First-principles data

- BaSiOSe2 (P21): DFT (PBE) magnetic moment 0.00 μB per atom
- NaBeP (Pnma): r²SCAN+rVV10 magnetic moment 0.00 μB per atom
- LiNb<sub>2</sub>Se<sub>4</sub> (P-3m1): r²SCAN+rVV10 magnetic moment 0.00 μB per atom
- HgAu<sub>2</sub>O<sub>4</sub> (I4<sub>1</sub>/a): r²SCAN+D4 magnetic moment 0.00 μB per atom
- chromium dioxide (CrO<sub>2</sub>) (Cmcm): r²SCAN+U magnetic moment 0.00 μB per atom; vs measured: CrO2 (P42/mnm): saturation moment per atom 0.677 μB (extrapolated to 0 K)
- Tl<sub>2</sub>Cu<sub>2</sub>O<sub>3</sub> (C2/m): r²SCAN+rVV10 (remark: the magnetic order is undecided) magnetic moment 0.13 μB per atom
- TiBeSi<sub>2</sub> (I4/mmm): r2SCAN meta-GGA magnetic moment 0.00 μB per atom
- Y<sub>2</sub>NiAl<sub>4</sub>Si<sub>2</sub> (I4/mmm): r2SCAN meta-GGA magnetic moment 0.00 μB per atom